When an ordered monolayer of the phosphonic acid C4H11O3P (R-PO(OH)2 → RPO3* + H2, R = butyl) on bare Cu(111) surface is calculated with BEEF-vdW on rev-vdW-DF2 geometries (remark: this kind of calculation missed its lab check; at one density or more, includes a rearrangement of the surface; at one density or more, without spin, though the layer may be magnetic), the packing density with the lowest energy per molecule (out of 3.64, 4.55 and 5.21) is 4.55 molecules/nm². When an ordered monolayer of the phosphonic acid C6H6F9O3P (R-PO(OH)2 → RPO3H* + H*, R = 1H,1H,2H,2H-perfluorohexyl, H* on a surface anion) on bare Cu2O(111) is calculated with optB88-vdW on rev-vdW-DF2 geometries (remark: this kind of calculation missed its lab check; a non-stoichiometric surface may be more stable; at one density or more, includes a rearrangement of the surface; at one density or more, a proton has passed between the heads, so the equation gives their average form; at one density or more, protons moved, so the layer isn't quite the equation's product), the packing density with the lowest energy per molecule (out of 1.61, 2.15 and 3.23) is 2.15 molecules/nm². We ran r²SCAN+rVV10 on rev-vdW-DF2 geometries on an ordered monolayer of the carboxylic acid C7H6O2 (R-COOH → RCOO* + H*, R = phenyl, H* on a surface anion) on bare monoclinic HfO2(001) (remark: this kind of calculation missed its lab check; at one density or more, includes a rearrangement of the surface) and found that its packing density with the lowest energy per molecule (out of 2.53 and 3.79) is 2.53 molecules/nm². When an ordered monolayer of the thiol C8H18S (R-SH → RS* + H*, R = octyl, H* on a surface anion) on bare (0001) surface of α-Al₂O₃ is calculated with r²SCAN+rVV10 on rev-vdW-DF2 geometries (remark: this kind of calculation missed its lab check), the packing density with the lowest energy per molecule (out of 2.56, 3.41 and 5.11) is 2.56 molecules/nm².